intermetallic TiVAl₂ (space group P4/mmm), (1 1 0) surface, d_slab = 7.7 Å by LDA => electron work function 4.0 eV